Formula, Space group, Case, Theory, Result
Sn2GeSi9, P3m1, +1.2% uniaxial strain parallel to [0001], r²SCAN-L, "density of states within about 0.4 eV of the Fermi level 0.121 states/eV per atom; energy relative to the unstrained cell 1.822 meV/atom; uniaxial stress, positive in tension 2.167 GPa"
NbSn3S7Se, P3m1, -, rVV10, density of states within about 0.4 eV of the Fermi level 0.242 states/eV per atom
Y3InN, Pm-3m, -, rMS-RPBEl, density of states within about 0.4 eV of the Fermi level 0.379 states/eV per atom
MnIrPtAu, Pmmm, -, HSE06, density of states within about 0.4 eV of the Fermi level 0.589 states/eV per atom; largest spin moment on one atom 4.386 μB
NiPtPd8Bi2, C2/m, -, HSE06, density of states within about 0.4 eV of the Fermi level 0.508 states/eV per atom
GeP2, Pa-3, under an applied pressure of 8 GPa, LDA+SOC, density of states within about 0.4 eV of the Fermi level 0.221 states/eV per atom
Nb2V3Al, R-3m, -, PBEsol, density of states within about 0.4 eV of the Fermi level 1.071 states/eV per atom
VNb5N6, P-62m, -, r2SCAN, density of states within about 0.4 eV of the Fermi level 0.223 states/eV per atom
TiN, Cmcm, at the lattice parameters of MoN, HSE06, density of states within about 0.4 eV of the Fermi level 0.442 states/eV per atom
Mg3Hf2Zr4In3, P-1, -, r2SCAN, density of states within about 0.4 eV of the Fermi level 0.769 states/eV per atom; highest zone-centre vibration of the computed cell 274.3 cm⁻¹; energy of mixing from MgZr2In and MgHf2In in the P4/mmm structure -1.504 meV/atom
CaIn4Bi2, C2/m, -, PBEsol, density of states within about 0.4 eV of the Fermi level 0.483 states/eV per atom
Zn3LaAl8, P3m1, at the lattice parameters of Mg3LaAl8, LDA, density of states within about 0.4 eV of the Fermi level 0.469 states/eV per atom
Ta6TiVCo4, Amm2, -, PBEsol, density of states within about 0.4 eV of the Fermi level 1.022 states/eV per atom; shear modulus (Hill average) 71.08 GPa; Young's modulus (Hill average) 193.0 GPa; highest zone-centre vibration of the computed cell 329.8 cm⁻¹; energy of mixing from Ta3TiCo2 and Ta3VCo2 in the Fmm2 structure 0.460 meV/atom; Poisson's ratio (Hill average) 0.357
Zn2HgGe3As6, C2, -, r²SCAN+SOC, density of states within about 0.4 eV of the Fermi level 0.101 states/eV per atom
IrRh2Te3S6, C2/m, -, r2SCAN, density of states within about 0.4 eV of the Fermi level 0.291 states/eV per atom; shear modulus (Hill average) 12.58 GPa; Young's modulus (Hill average) 36.18 GPa; highest zone-centre vibration of the computed cell 377.8 cm⁻¹; Poisson's ratio (Hill average) 0.438; longitudinal speed of sound in a polycrystal 4.246 km/s
YSc3Ag6, Amm2, -, r2SCAN, density of states within about 0.4 eV of the Fermi level 0.637 states/eV per atom; highest zone-centre vibration of the computed cell 210.5 cm⁻¹; energy of mixing from Sc2Ag3 and Y2Ag3 in the I4/mmm structure 11.05 meV/atom
SnPt4S3Se7, P3m1, -, GFN1-xTB (tight binding), density of states within about 0.4 eV of the Fermi level 0.462 states/eV per atom
Ta2MoVS8, Pmm2, -, rVV10, density of states within about 0.4 eV of the Fermi level 0.450 states/eV per atom; spin polarisation near the Fermi level -11.51 %; shear modulus (Hill average) 27.82 GPa; Young's modulus (Hill average) 70.97 GPa; largest spin moment on one atom 1.094 μB; Poisson's ratio (Hill average) 0.275
Cu2HgSnTe2Se2, Fmm2, -, PBEsol, density of states within about 0.4 eV of the Fermi level 0.180 states/eV per atom; highest zone-centre vibration of the computed cell 204.1 cm⁻¹; energy of mixing from Cu2HgSnTe4 and Cu2HgSnSe4 in the I-42m structure 15.41 meV/atom
gamma2′-AuCd, -, -, PBEsol, density of states within about 0.4 eV of the Fermi level 0.286 states/eV per atom; highest zone-centre vibration of the computed cell 155.9 cm⁻¹
Y6Pd2LiAg3, I4mm, -, LDA, density of states within about 0.4 eV of the Fermi level 0.806 states/eV per atom
WTe3Se8, R-3m, under an applied pressure of 2 GPa, LDA, density of states within about 0.4 eV of the Fermi level 0.386 states/eV per atom
Ba3SrGa4Si4, P-6m2, "uniaxial ε_[0001] = -2.25%, ε_⊥ = 0", MS-PBEl, "density of states within about 0.4 eV of the Fermi level 0.428 states/eV per atom; energy relative to the unstrained cell 3.923 meV/atom; uniaxial stress, positive in tension -2.225 GPa"
Ti2V2Mn, I4/mmm, -, PBEsol, density of states within about 0.4 eV of the Fermi level 1.371 states/eV per atom
Ca2As, I4/mmm, -, r²SCAN+D4, density of states within about 0.4 eV of the Fermi level 0.219 states/eV per atom
AgNi4Sn, F-43m, -, HSE06, density of states within about 0.4 eV of the Fermi level 0.634 states/eV per atom
Ge2Te3, P-31m, -, rVV10, density of states within about 0.4 eV of the Fermi level 0.515 states/eV per atom
Ge2SnTe2S2, Cm, -, r2SCAN, density of states within about 0.4 eV of the Fermi level 0.311 states/eV per atom; shear modulus (Hill average) 10.41 GPa; Young's modulus (Hill average) 27.86 GPa; highest zone-centre vibration of the computed cell 267.9 cm⁻¹; Poisson's ratio (Hill average) 0.338; longitudinal speed of sound in a polycrystal 2.858 km/s
VMo2P3, R32, -, r2SCAN, density of states within about 0.4 eV of the Fermi level 0.504 states/eV per atom; energy of mixing from MoP and VP in the P-6m2 structure -6.345 meV/atom
NbMoPt6, P-6m2, -, HSE06, density of states within about 0.4 eV of the Fermi level 0.409 states/eV per atom; shear modulus (Hill average) 113.1 GPa; Young's modulus (Hill average) 300.0 GPa; highest zone-centre vibration of the computed cell 194.0 cm⁻¹; energy of mixing from MoPt3 and NbPt3 in the P63/mmc structure -1.815 meV/atom; Poisson's ratio (Hill average) 0.327
La2Ir2Ni, C2/m, -, optB88-vdW, density of states within about 0.4 eV of the Fermi level 0.666 states/eV per atom
LaLuSbBi, Cm, -, r2SCAN, density of states within about 0.4 eV of the Fermi level 0.127 states/eV per atom; highest zone-centre vibration of the computed cell 137.1 cm⁻¹